First-principles data

MgPd₅P₄ (P2/c); r2SCAN+rVV10; volume: 16.2 Å³ per atom